{"compound": "copper molybdenum nitride CuMo₇N₈", "space_group": "Aem2", "system": "intermediate pair configuration", "method": "r2SCAN", "shortest distance between the two Cu atoms [Å]": 3.959}
{"compound": "iridium nickel antimonide IrNi₂Sb₆", "space_group": "P-31m", "system": "(11-20) slab, d_slab = 13.3 Å", "method": "HISS", "work function [eV]": 4.95}